First-principles data

Task: estimate the GGA-PBEsol result for vacancy-assisted diffusion of substitutional Mn on Ag sites in face-centered cubic elemental silver (path: the lowest for long-range travel) (remark: a rival form or path lies close; this method missed its lab check).
Answer: diffusion barrier at -1.5% volume change under isotropic (hydrostatic) strain 0.786 eV, diffusion barrier at +1.5% volume change under isotropic (hydrostatic) strain 0.717 eV, diffusion barrier with -2% equibiaxial strain applied in the (111) plane (most favourable orientation) 0.789 eV, diffusion barrier with +2% equibiaxial strain applied in the (111) plane (most favourable orientation) 0.671 eV, migration energy at -1% strain under uniaxial stress along [100], most favorable orientation 0.728 eV and migration energy at +1% strain under uniaxial stress along [100], most favorable orientation 0.696 eV

Task: estimate the r²SCAN result for diffusion of interstitial H in cubic scandia (Ia-3) (path: the lowest for long-range travel, charge -1) (remark: a rival form or path lies close; not checked against measurements).
Answer: diffusion barrier at -1.5% volume change under isotropic (hydrostatic) strain 1.545 eV, diffusion barrier at +1.5% volume change under isotropic (hydrostatic) strain 1.499 eV, diffusion barrier with -2% equibiaxial strain applied in the (001) plane (most favourable orientation) 1.419 eV, migration energy at -1% strain under uniaxial stress along [110], most favorable orientation 1.491 eV and migration energy at +1% strain under uniaxial stress along [110], most favorable orientation 1.468 eV

Q: What does GGA-PBEsol give for vacancy-assisted diffusion of substitutional Au on Ta sites in θ-tantalum mononitride (P-6m2) (path: the lowest for long-range travel within one plane) (remark: a rival form or path lies close; not checked against measurements)?
A: The diffusion barrier at -1.5% volume change under isotropic (hydrostatic) strain is 2.968 eV, the diffusion barrier at +1.5% volume change under isotropic (hydrostatic) strain is 2.898 eV, the diffusion barrier at -2% equibiaxial strain in the (001) plane is 3.123 eV, the diffusion barrier at +2% equibiaxial strain in the (001) plane is 2.711 eV, the migration energy at -1% strain under uniaxial stress along [100], most favorable orientation is 2.843 eV and the migration energy at +1% strain under uniaxial stress along [100], most favorable orientation is 2.833 eV.

Task: estimate the r²SCAN result for Hf migration by the interstitial mechanism in Si2N2O (Cmc21) (path: the lowest for long-range travel along one line, charge +2) (remark: the supercell may bias an open shell's anisotropy; not checked against measurements).
Answer: diffusion barrier at -1.5% volume change under isotropic (hydrostatic) strain 1.281 eV, diffusion barrier at +1.5% volume change under isotropic (hydrostatic) strain 1.187 eV, diffusion barrier at -2% equibiaxial strain in the (001) plane 1.433 eV, diffusion barrier at +2% equibiaxial strain in the (001) plane 0.977 eV, E_m under [100] uniaxial stress at -1% strain 1.263 eV and E_m under [100] uniaxial stress at +1% strain 1.217 eV

Q: What does r²SCAN give for vacancy-assisted diffusion of substitutional Cl on O sites in theta-aluminum oxide (path: the lowest for long-range travel along one line, charge +1) (remark: a rival form or path lies close; a doubtful electronic state; not checked against measurements)?
A: The diffusion barrier at -1.5% volume change under isotropic (hydrostatic) strain is 4.436 eV, the diffusion barrier at +1.5% volume change under isotropic (hydrostatic) strain is 4.361 eV, the diffusion barrier at -2% equibiaxial strain in the (001) plane is 4.424 eV, the diffusion barrier at +2% equibiaxial strain in the (001) plane is 4.393 eV, the E_m under [100] uniaxial stress at -1% strain is 4.276 eV and the E_m under [100] uniaxial stress at +1% strain is 4.534 eV.

Task: estimate the r²SCAN result for diffusion of interstitial Pt in bixbyite yttria (path: the lowest for long-range travel, charge 0) (remark: a rival form or path lies close; not checked against measurements).
Answer: diffusion barrier at -1.5% volume change under isotropic (hydrostatic) strain 1.373 eV, diffusion barrier at +1.5% volume change under isotropic (hydrostatic) strain 1.601 eV, diffusion barrier with -2% equibiaxial strain applied in the (001) plane (most favourable orientation) 1.179 eV, diffusion barrier with +2% equibiaxial strain applied in the (001) plane (most favourable orientation) 1.514 eV, migration energy at -1% strain under uniaxial stress along [110], most favorable orientation 1.403 eV and migration energy at +1% strain under uniaxial stress along [110], most favorable orientation 1.456 eV

Q: What does r²SCAN give for diffusion of interstitial Fe in zircon-type ZrSiO4 (path: the lowest for long-range travel along one line, charge +3) (remark: the supercell may bias an open shell's anisotropy; not checked against measurements)?
A: The diffusion barrier at -1.5% volume change under isotropic (hydrostatic) strain is 0.344 eV, the diffusion barrier at +1.5% volume change under isotropic (hydrostatic) strain is 0.303 eV, the diffusion barrier at -2% equibiaxial strain in the (001) plane is 0.421 eV, the diffusion barrier at +2% equibiaxial strain in the (001) plane is 0.231 eV, the migration energy at -1% strain under uniaxial stress along [100], most favorable orientation is 0.397 eV and the migration energy at +1% strain under uniaxial stress along [100], most favorable orientation is 0.352 eV.

Task: estimate the r²SCAN result for diffusion of interstitial Al in zinc-blende ZnS (F-43m) (path: the lowest for long-range travel, charge +1) (remark: a rival form or path lies close; not checked against measurements).
Answer: diffusion barrier at -1.5% volume change under isotropic (hydrostatic) strain 0.991 eV, diffusion barrier at +1.5% volume change under isotropic (hydrostatic) strain 0.907 eV, diffusion barrier with -2% equibiaxial strain applied in the (001) plane (most favourable orientation) 0.976 eV, diffusion barrier with +2% equibiaxial strain applied in the (001) plane (most favourable orientation) 0.892 eV, migration energy at -1% strain under uniaxial stress along [110], most favorable orientation 0.920 eV and migration energy at +1% strain under uniaxial stress along [110], most favorable orientation 0.902 eV

Q: What does r²SCAN give for vacancy-assisted diffusion of substitutional S on O sites in cubic magnesia (MgO) (Fm-3m) (path: the lowest for long-range travel, charge +2) (remark: not checked against measurements)?
A: The diffusion barrier at -1.5% volume change under isotropic (hydrostatic) strain is 2.591 eV, the diffusion barrier at +1.5% volume change under isotropic (hydrostatic) strain is 2.390 eV, the diffusion barrier with -2% equibiaxial strain applied in the (001) plane (most favourable orientation) is 2.675 eV, the diffusion barrier with +2% equibiaxial strain applied in the (001) plane (most favourable orientation) is 2.309 eV, the migration energy at -1% strain under uniaxial stress along [110], most favorable orientation is 2.486 eV and the migration energy at +1% strain under uniaxial stress along [110], most favorable orientation is 2.379 eV.

Task: estimate the r²SCAN result for vacancy-assisted diffusion of substitutional Ti on B sites in cubic boron nitride (path: the lowest for long-range travel, charge -2) (remark: not checked against measurements).
Answer: diffusion barrier at -1.5% volume change under isotropic (hydrostatic) strain 4.970 eV, diffusion barrier at +1.5% volume change under isotropic (hydrostatic) strain 4.891 eV, diffusion barrier with -2% equibiaxial strain applied in the (001) plane (most favourable orientation) 4.941 eV, diffusion barrier with +2% equibiaxial strain applied in the (001) plane (most favourable orientation) 4.734 eV, migration energy at -1% strain under uniaxial stress along [110], most favorable orientation 4.950 eV and migration energy at +1% strain under uniaxial stress along [110], most favorable orientation 4.835 eV